First-principles data

time-dependent LDA predicts that C5Hf4Np (I4/mmm) has an energy of the dominant peak in the electron energy-loss spectrum from time-dependent DFT of 22.1 eV.
time-dependent LDA predicts that SrGd2Al2O7 (I4/mmm) has an energy of the dominant peak in the electron energy-loss spectrum from time-dependent DFT of 33.6 eV.
time-dependent LDA gives CNNb2 (R-3m) an energy of the dominant peak in the electron energy-loss spectrum from time-dependent DFT of 24.6 eV.
time-dependent r²SCAN predicts that Be4Ir3Pt (Im-3m) has an energy of the dominant peak in the electron energy-loss spectrum from time-dependent DFT of 26.8 eV.
time-dependent LDA predicts that cubic CsGeCl3 (Pm-3m) has an energy of the dominant peak in the electron energy-loss spectrum from time-dependent DFT of 20.5 eV.
time-dependent LDA predicts that B4MgRh6 (P-6m2) has an energy of the dominant peak in the electron energy-loss spectrum from time-dependent DFT of 27.5 eV.
time-dependent LDA predicts that B2CMo (R-3m) has an energy of the dominant peak in the electron energy-loss spectrum from time-dependent DFT of 25.8 eV.
time-dependent LDA gives MoB3 (R-3m) an energy of the dominant peak in the electron energy-loss spectrum from time-dependent DFT of 25.9 eV.
time-dependent LDA gives RbGdS2 (R-3m) an energy of the dominant peak in the electron energy-loss spectrum from time-dependent DFT of 20.6 eV.
time-dependent LDA predicts that B4OsRe (Pmma) has an energy of the dominant peak in the electron energy-loss spectrum from time-dependent DFT of 28.4 eV.
time-dependent LDA predicts that ordered Ga0.5Al0.5Cl2 (I4_1/a) has an energy of the dominant peak in the electron energy-loss spectrum from time-dependent DFT of 19.5 eV.
time-dependent LDA predicts that Cs2NaBiBr6 (Fm-3m) has an energy of the dominant peak in the electron energy-loss spectrum from time-dependent DFT of 18.8 eV.
time-dependent LDA gives GdLiS2 (R-3m) an energy of the dominant peak in the electron energy-loss spectrum from time-dependent DFT of 17.2 eV.
time-dependent LDA predicts that MgS4Si (C2/m) has an energy of the dominant peak in the electron energy-loss spectrum from time-dependent DFT of 18.4 eV.
time-dependent LDA predicts that AlB2Re3Si3 (Amm2) has an energy of the dominant peak in the electron energy-loss spectrum from time-dependent DFT of 23.2 eV.
time-dependent LDA predicts that CHf4KN4 (R-3m) has an energy of the dominant peak in the electron energy-loss spectrum from time-dependent DFT of 23.2 eV.
time-dependent LDA gives Cl4PuSr (C2/c) an energy of the dominant peak in the electron energy-loss spectrum from time-dependent DFT of 27.2 eV.
time-dependent LDA gives BeH2S2 (Fdd2) an energy of the dominant peak in the electron energy-loss spectrum from time-dependent DFT of 20.2 eV.
time-dependent LDA gives BeP8 (P-31m) an energy of the dominant peak in the electron energy-loss spectrum from time-dependent DFT of 20.6 eV.
time-dependent r²SCAN predicts that pyrite-type N2Si has an energy of the dominant peak in the electron energy-loss spectrum from time-dependent DFT of 28.7 eV.
time-dependent r²SCAN gives IrRh (C2/m) an energy of the dominant peak in the electron energy-loss spectrum from time-dependent DFT of 33.9 eV.
time-dependent r²SCAN gives Be4N2O (Fd-3m) an energy of the dominant peak in the electron energy-loss spectrum from time-dependent DFT of 25.8 eV.
time-dependent LDA predicts that GeLi2S3 (Cmc2_1) has an energy of the dominant peak in the electron energy-loss spectrum from time-dependent DFT of 17.8 eV.
time-dependent LDA predicts that CSV2 (P6_3/mmc) has an energy of the dominant peak in the electron energy-loss spectrum from time-dependent DFT of 24.3 eV.